Formula	Space group	Case	Theory	Remark	Substitution energy [eV]
rutile germanium oxide	-	point defect Br_O, sublattice concentration 1/16	DFT-HSE06	-	7.5
Mg3Cd3S2Te4	P1	point defect P_S (next to 2 Cd and 2 Mg), sublattice concentration 1/6	TM	doubtful: it includes the strain energy of another functional's geometry	2.5
RbTlI2	R3m	point defect Hg_Tl, sublattice concentration 1/7	optB86b-vdW	doubtful: it includes the strain energy of another functional's geometry	1.6
Zr3Ti3GaSb2	P-62m	point defect Bi_Sb, sublattice concentration 1/6	optB88-vdW	doubtful: it includes the strain energy of another functional's geometry	1.0
K2NbCl6	P4/mnc	Br substituting for Cl (1-fold site), 1 in 24	SevenNet-l3i5 (machine-learned potential)	-	0.4
In7PAsSb5	P1	point defect Bi_Sb (site 4 of 5), sublattice concentration 1/10	r²SCAN+rVV10	-	0.4
Ti3TaGa2C2	P3m1	point defect Cl_C (next to 6 Ti), sublattice concentration 1/8	r²SCAN+SOC	doubtful	1.8
Cs2Rb2HgBi2	R-3m	point defect Te_Bi, sublattice concentration 1/8	r²SCAN+D3(BJ)-ATM	-	-0.7
Al2NP	P3m1	Sn substituting for P (site 2 of 2), 1 in 8	N12	doubtful: it includes the strain energy of another functional's geometry	2.7
WAl12	Im-3	point defect Pb_W, sublattice concentration 1/4	mBEEF	doubtful: it includes the strain energy of another functional's geometry	3.4
TiMo2	I4/mmm	Zr substituting for Ti, 1 in 9	DFT-HSE06	doubtful: it includes the strain energy of another functional's geometry	0.4
Ga3AlP4	C2221	Si substituting for Ga (site 1 of 2), 1 in 12	DFT-r2SCAN	-	1.7
strontium germanate (SrGeO3)	Pm-3m	point defect Zr_Sr, sublattice concentration 1/8	rev-vdW-DF2	doubtful: it includes the strain energy of another functional's geometry	-0.1
Ca2MnSbO6	P2_1/m	point defect Zn_Mn, sublattice concentration 1/4	DFT-HSE06	not the ground state; doubtful: the cell isn't fully relaxed	2.7
strontium metasilicate (SrSiO3)	Pm-3m	point defect Zr_Sr, sublattice concentration 1/8	r²SCAN-L	doubtful: it includes the strain energy of another functional's geometry	4.3
stannite-type CZGSe	-	point defect Ta_Cu, sublattice concentration 1/8	vdW-DF3-opt2	doubtful: it includes the strain energy of another functional's geometry	1.3
CdZn3Te4	P-4m2	Cl substituting for Te (next to 2 Cd and 2 Zn), 1 in 16	DFT-PBEsol	-	0.5
K2CdTiO4	I-4	vanadium replacing titanium, sublattice concentration 1/4	DFT-PBEsol	doubtful: it relaxed to a cell whose proportions differ from the given one's by over 8%	2.3
Ga4PAs2Sb	P-4m2	point defect N_As, sublattice concentration 1/8	vdW-DF-C09	doubtful: it includes the strain energy of another functional's geometry	0.6
BiSb3S6	P2_1/m	point defect Hg_Sb (site 1 of 3), sublattice concentration 1/12	DFT-r2SCAN	-	1.0
Ta3Mo5C4N4	Cm	point defect B_C (site 3 of 3), sublattice concentration 1/8	DFT-PBEsol	-	0.5
Mg2HfCu9	R-3m	point defect Pt_Cu (site 1 of 3), sublattice concentration 1/36	SevenNet-l3i5 (machine-learned potential)	-	-1.1
Ag4TeO4S	P213	Cd substituting for Ag (3-fold site), 1 in 16	vdW-DF2	doubtful: it includes the strain energy of another functional's geometry	-0.5
Cr4VTe8	P-3m1	point defect Sn_Cr (8-fold site), sublattice concentration 1/8	DFT-r2SCAN	-	1.0